DFT results

Within B3LYP, Fe at the Co position (Fe_Co) in tetragonal dimagnesium cobalt pentahydride (substitution level 1/8) is found to have a calculated max. energy gap near EF of 1.398 eV, a calculated E_LUMO − E_HOMO of 1.398 eV, a net spin magnetization integrated over the cell of 1 μ_B and a highest spin moment of any atom of 0.655 μ_B. Experiment gives undoped Mg2CoH5 (P4/nmm) a band gap of 2.0 eV (empty Mg p-states to valence band edge, X-ray absorption and emission).
Zr3HfSn4S12 [No. 6] was studied in DFT-PBEsol, where its cell volume per atom equals 23 A^3/atom.
Within DFT-PBEsol, a (11-20) slab of CuAg6 [No. 148] (film thickness 11.2 Å) is found to have a vacuum work function of 4.3 eV.
Within MS0, a (0001) slab of AlTaSi (thickness ≈ 11 Å, Ge substituted for the outermost Al) is found to have a vacuum work function of 4.1 eV.
Mg at the Mo position (Mg_Mo) in MoTaN [No. 129] (substitution level 1/8) was studied in r2SCAN+SOC, where its mean density of states in a window of roughly ±0.4 eV centred on EF equals 0.317 states/eV per atom.
Within DFT-PBEsol, InSc3N4 [No. 15] is found to have a reciprocal of the direction-averaged inverse hole effective mass of 0.567 m_e.
Al at the B position (Al_B) in molybdenum iron boride (Mo2FeB2) [No. 127] (substitution level 1/12) was studied in DFT (r2SCAN), where its lattice parameter along the a axis equals 5.830 Å, its length of lattice vector c equals 3.172 Å, its mean nearest-neighbor distance dNN of the dopant site equals 2.083 Å and its relative change in volume per atom equals 3.192 %.
Sb at the Bi position (Sb_Bi) in BiIn2Pt9 [No. 123] (substitution level 1/4) was studied in r2SCAN+SOC (remark: doubtful: it includes the strain energy of another functional's geometry), where its substitution energy equals -1.0 eV.
Co8Pt [No. 139] was studied in DFT (r2SCAN) (remark: doubtful: it includes the strain energy of another functional's geometry), where its ΔHf equals 0.0 eV/atom.
post-perovskite calcium iridate was studied in MS2, where its mean density of states in a window of roughly ±0.4 eV centred on EF equals 0.355 states/eV per atom, its spin polarization near EF equals -32.08 % and its highest spin moment of any atom equals 0.605 μ_B.
RhCoV3Nb3 [No. 146] was studied in hybrid DFT (HSE06), where its B0 equals 226 GPa.
A (101) slab of Ga4Ti2La [No. 139] (film thickness 12.7 Å) was studied in HISS (remark: doubtful: it includes the strain energy of another functional's geometry), where its surface energy equals 1.4 J/m2.
A (110) slab of Fr2Te3 [No. 36] (film thickness 13.9 Å) was studied in hybrid DFT (HSE06), where its IP equals 4.4 eV.
Within r2SCAN+rVV10, ScCuOS [R-3m] is found to have a calculated band gap of 1.4 eV.
Within PET-OMat-S (machine-learned potential), Fe substituting for Ta (next to 5 Se and 1 Te) in Ta2W2Se7Te [Pm] (1 in 4) (remark: doubtful: it includes the strain energy of another functional's geometry) is found to have a substitution energy of 2.0 eV.
Within hybrid DFT (HSE06), CdHg3Se2S2 [Cmm2] (remark: doubtful: it includes the strain energy of another functional's geometry) is found to have a mixing energy relative to CdHg3Se4 and CdHg3S4 in the P-43m structure of 5.620 meV per atom.
Within DFT (r2SCAN), In4Au4TeSe7 [No. 6] is found to have a me* of 0.39 m_e.
Sb at the Te position (Sb_Te) (site 1 of 2) in Zn8S3Se3Te2 [No. 156] (substitution level 1/6) was studied in hybrid DFT (HSE06), where its calculated max. energy gap near EF equals 0.626 eV and its calculated E_LUMO − E_HOMO equals 0.000 eV.
The (010) surface of TlF3 [Pnma] (7.1 Å film) was studied in DFT (r2SCAN), where its CBM depth below vacuum equals 7.5 eV.
Within PET-OMat-S (machine-learned potential), a (010) slab of CoZrSi [No. 62] (film thickness 7.6 Å) is found to have a surface energy of 2.3 J/m2.
A (100) slab of Ni2YbGe2 [No. 139] (film thickness 8.0 Å) was studied in TASK (remark: doubtful), where its mean density of states in a window of roughly ±0.2 eV centred on EF equals 0.476 states/eV per atom.
P substituting for Se (site 2 of 2) in Cd2Zn2SSe3 [Amm2] (1 in 12) was studied in PET-OMat-S (machine-learned potential), where its substitution energy equals 1.5 eV.
Within DFT-PBEsol, a (101) slab of AuPtCa4 [No. 123] (film thickness 8.1 Å) is found to have a mean density of states in a window of roughly ±0.2 eV centred on EF of 0.463 states/eV per atom.
S substituting for Br in a sheet of RhTeBr (1 in 12) was studied in DFT-PBEsol, where its IP equals 5.2 eV.